Calculated properties

Ge, Fe_i, charge +1, 3 unpaired electrons / r2SCAN (remark: rough, as its electronic state depends on the k-points) / shortest Fe–Ge distance around Fe (×2): 2.52 angstrom / 3rd shortest Fe–Ge interatomic distance: 2.53 angstrom / 4th shortest Fe–Ge interatomic distance: 2.55 angstrom / distance from Fe to each of its 5th through 6th closest Ge neighbors: 2.80 angstrom / 7th shortest Fe–Ge interatomic distance: 2.81 angstrom / distance from Fe to each of its 8th through 9th closest Ge neighbors: 2.94 angstrom